- Sc3CoPt2 (Cmmm): r2SCAN+SOC Co orbital magnetic moment (spin quantization axis along c) 0.049 Bohr magnetons, orbital magnetic moment of cobalt with spins along the b axis 0.047 Bohr magnetons
- NaUO(PO4) (C2/c): r2SCAN+U EFG V_zz (Na) -2.12 ×10²¹ V/m², η_Q(Na) 0.45, Na quadrupolar coupling magnitude 5.33 MHz, highest ν_NQR(Na) 2.76 MHz, EFG V_zz (P) -0.48 ×10²¹ V/m², η_Q(P) 0.33